Computed values

We ran DFT-r2SCAN on Sc2Se2S (space group C2/m, #12) and found that its calculated smallest valence-to-conduction band separation at the same k-point is 1.78 eV. We ran DFT-HSE06 on GaMg2CuS4 (space group I-42m, #121) and found that its calculated smallest valence-to-conduction band separation at the same k-point is 2.98 eV, its crystal density is 3.09 g cm⁻³ and its signed distance to the hull of all other phases (positive above) is 25 meV per atom. We ran DFT-r2SCAN on In2PbK2O6 (space group C2/m, #12) and found that its calculated smallest valence-to-conduction band separation at the same k-point is 2.28 eV. We ran DFT-HSE06 on K2Sb4S7 (space group C2/c, #15) and found that its calculated smallest valence-to-conduction band separation at the same k-point is 2.31 eV and its calculated Eg^SOC is 2.06 eV.